Crystal	Space group	Case	Theory	Remark	Result
LaIrAl6	P4/mmm	Ba(La) defect, 1 in every 4 substituted	PBEsol+SOC	-	density of states within about 0.4 eV of the Fermi level 0.345 states/eV per atom
Zr2Sn2PtS10	P-3m1	-	r²SCAN+D3(BJ)	-	lattice constant a 3.636 Å; lattice constant c 28.74 Å
Sn2MnTe4	C2/m	(1 0 0) surface, film thickness 13.5 Å	hybrid DFT (HSE06)	-	work function 4.75 eV
CaZn4Al2	I4/mmm	(1 0 1) surface, film thickness 12.3 Å	MACE-MPA-0 (machine-learned potential)	-	surface energy 0.74 J/m²
Y2IrIn	P4/mmm	(1 1 0) surface, film thickness 4.9 Å	SevenNet-0 (machine-learned potential)	-	surface energy 0.87 J/m²
Ta8V	I4/mmm	Sc(Ta) defect (14-fold site), 1 in every 24 substituted	r²SCAN+SOC	doubtful: it includes the strain energy of another functional's geometry	substitution energy 0.70 eV
Pt3Se4Te2	-	sheet	DFT (LDA)	doubtful	electron affinity 4.24 eV
Pd2SnSe3	P-3m1	(0001) surface, film thickness 15.0 Å	hybrid DFT (HSE06)	-	density of states within about 0.2 eV of the Fermi level 0.426 states/eV per atom
SrPtAl2Si	I4mm	Pt(Al)^0 defect, supercell of 25 atoms	DFT-PBEsol	-	density of states within about 0.4 eV of the Fermi level 0.358 states/eV per atom
LaYIrGa	-	(010) film, about 10 Å thick (on the ordered crystal's own axes), with Al for the outermost Ga	HISS+SOC	-	density of states within about 0.2 eV of the Fermi level 0.579 states/eV per atom
Pb8Sn2S5Se5	P-1	-	DFT-PBEsol	-	lattice constant a 4.212 Å; lattice constant b 7.298 Å; lattice constant c 17.41 Å
HfIrCoAl	F-43m	-	DFT-PBEsol	-	elastic constant C12 167.9 GPa; elastic constant C44 106.7 GPa; largest spin moment on one atom 0.934 μB; Poisson's ratio (Hill average) 0.322; longitudinal speed of sound in a polycrystal 4.929 km/s; transverse speed of sound in a polycrystal 2.525 km/s
Pt4CuSn	C2/m	-	DFT-PBEsol	-	bulk modulus 222 GPa
Zn5SSe3Te	R3m	(11-20) surface, film thickness 8.0 Å	HSE12	-	electron affinity 3.27 eV
MgZn2S2Te	Imm2	(1 0 0) surface, film thickness 4.0 Å	DFT-PBEsol	-	ionization potential 5.38 eV
Fe2ZnAl	I4/mmm	V(Fe)^0 defect, 36-atom cell, chemical potentials of the pure elements	PET-OMat-S (machine-learned potential)	-	formation energy 1.16 eV
Sn5Te6	C2/m	In(Sn) defect (site 1 of 3), 1 in every 15 substituted	r²SCAN+rVV10	-	density of states within about 0.4 eV of the Fermi level 0.405 states/eV per atom
PtGaS	P21	-	DFT (r2SCAN)	-	hole mass (harmonic mean over directions) 0.275 m_e
Ca2Mg3Ag	P63/mmc	(10-10) surface, film thickness 10.5 Å	DFT (r2SCAN)	-	work function 3.08 eV
Ca2LaTaO6	R-3	-	hybrid DFT (HSE06)	-	lattice constant a 5.915 Å; lattice constant c 14.28 Å
Ta6MnAl6	R-3m	vanadium on the Ta site (14-fold site), 1 in every 24 substituted	DFT (r2SCAN)	not the ground state	density of states within about 0.4 eV of the Fermi level 0.543 states/eV per atom; spin polarisation near the Fermi level -21.25 %; net spin moment of the cell 11.7 μB; largest spin moment on one atom 3.082 μB
Sn2ZnO3	Pmmn	-	rVV10	-	calculated widest gap near the Fermi level 0.999 eV; calculated gap between filled and empty levels 0.999 eV
MnAu2Zn	Fm-3m	(1 1 0) surface, film thickness 6.6 Å	WC	doubtful: it includes the strain energy of another functional's geometry	surface energy 1.17 J/m²
TiCo3Al2	P4/mmm	-	DFT (r2SCAN)	-	volume 12.0 Å³ per atom
Mg4ScRh5	P4/mmm	Al substituting for Mg (next to 5 Mg, 8 Rh and 1 Sc), 1 in 16	DFT-PBEsol	-	substitution energy -1.54 eV
Cr5BSi3	P63/mcm	Nb(Cr) defect (8-fold site), 1 in every 20 substituted	BEEF-vdW	-	density of states within about 0.4 eV of the Fermi level 0.920 states/eV per atom; spin polarisation near the Fermi level -3.70 %; largest spin moment on one atom 0.704 μB
Sn2AsTe	P-3m1	neutral Sn vacancy (next to 6 Te), 36-atom cell	DFT (r2SCAN)	-	mean outward shift of the defect site's first shell of neighbours 0.019 Å; largest shift of a host atom 0.198 Å
Ba3CaRu2O9	P-3m1	Hf(Ba) defect (site 1 of 2), 1 in every 6 substituted	rMS-RPBEl	doubtful: it includes the strain energy of another functional's geometry	substitution energy -0.64 eV
Hf6MnZn5	Immm	(0 0 1) surface, film thickness 20.5 Å	DFT (r2SCAN)	-	mean distance to the nearest neighbour 2.764 Å; distance between the film's outermost nuclei 18.94 Å; shortest distance between two atoms 2.639 Å
IrB	P-6m2	Cl substituting for B, 1 in 18	r²SCAN+SOC	-	density of states within about 0.4 eV of the Fermi level 0.299 states/eV per atom
cubic BaNbO3	-	-	PBEsol+DMFT	-	largest lasting moment of a d shell in the paramagnet 0.208 μB; largest instantaneous moment of a d shell 1.489 μB
Ge3Si3N8	P3	V(Ge)^0 defect (site 1 of 2), 28-atom cell, chemical potentials of the pure elements	SevenNet-0+D3(BJ) (machine-learned potential)	-	formation energy 8.75 eV